Computed values

Compound  Symmetry  Functional  Isotropic aggregate VS [km/s]  ΘD (elastic) [K]
AlAsIn5P5  R3, rhombohedral  PET-OMAD-S (machine-learned potential)  2.552  290.4
Zn8S6TeSe  Pm  Stillinger-Weber (force field)  2.666  321.2
AsO8ScVY  I-4m2, tetragonal  PBEsol  3.558  513.6
Ba3SrNi2H8  Amm2  PET-OMat-S (machine-learned potential)  1.806  233.9
Cu8LiZn5  C2/m, monoclinic  PET-MAD-S 1.6 (machine-learned potential)  2.525  364.4
Sn3GeS6SeTe  Cm  PET-OMat-S (machine-learned potential)  2.242  253.7
Al2GaIn2Pt  P-4m2, tetragonal  PBEsol  1.789  220.2
Cd4SSe6Te3Zn6  Pm, monoclinic  Stillinger-Weber (force field)  2.280  256.3
AgCdGaTe4Zn  Pm, monoclinic  r²SCAN  1.664  176.3
Ba2Pt2Ga2SnPbGe2  C2  PET-OMAD-S (machine-learned potential)  1.838  214.1
K2MgS3SeZr  Pm, monoclinic  PBEsol  2.924  338.6
Al2GaGeRhSc3Sn  Pm, monoclinic  SevenNet-0 (machine-learned potential)  1.948  247.2